With r2SCAN, we obtain for K2VPN4 in I-4, tetragonal an occupation n_3p per K atom of 6.0, a K 3p-band center vs. VBM (occupied states) of -13.95 eV, an occupation n_3d per V atom of 3.3, a V 3d-band center vs. VBM (occupied states) of -3.91 eV, an occupation n_3p per P atom of 1.1 and a P 3p-band center vs. VBM (occupied states) of -5.79 eV. Calculations on Y4BTe3 in Cmmm, orthorhombic with r2SCAN+rVV10 yield an occupation n_5p per Te atom of 4.6 and a Te 5p-band center vs. E_F (occupied states) of -3.86 eV.